DFT results

Ni7PtSi8 (P-1), (010) face, Ni-terminated, with Si, Ni and Si beneath by r2SCAN meta-GGA => surface energy σ 1.8 J/m2
Mn2Au5 (C2/m), (001) face, terminated by a half-occupied layer of Au, with Au, Mn, Au, Au and Mn beneath by r2SCAN meta-GGA => surface energy σ 1.3 J/m2
Sc2Nb (C2/m), (100) face, Sc-terminated, with ScNb beneath by r2SCAN meta-GGA => surface energy σ 1.6 J/m2
simple cubic BaBiO3, (110) face, terminated by a half-occupied layer of O, with BaBiO beneath by r2SCAN meta-GGA => surface energy σ 0.5 J/m2
Bi2InS4 (Pbam), (010) face, S-terminated, with Bi beneath by r2SCAN meta-GGA => surface energy σ 0.2 J/m2
MnIr6Al5 (Cmmm), (001) face, terminated by a half-occupied layer of MnAl2, with 3 Ir beneath by r2SCAN meta-GGA => surface energy σ 2.8 J/m2
BaBi2B4O10 (P21/c), (001) face, O-terminated, with BO3, BiO, BaBi, O, B, 2 B, O, O, 2 O, 2 O, O, O, 2 B, B, O and BaBi2O beneath by r2SCAN meta-GGA => surface energy σ 0.3 J/m2
FeMo3S4 (P-1), (001) surface, ending in Fe over S by r2SCAN meta-GGA => surface energy σ 0.4 J/m2